Within TASK, C on O's site with added H near the interface of amorphous Al2O3 on β-Ga2O3(-201) (0.8 Å into the β-Ga2O3 from interface 1) (remark: one site in one model; a metastable level in HSE06; the passivant doesn't stay bonded at the defect; the same calculation in HSE06 missed its lab check) is found to have a (+2/+1) charge transition level above the VBM of β-Ga2O3 of 0.70 eV and a (+1/0) charge transition level above the VBM of β-Ga2O3 of 1.86 eV.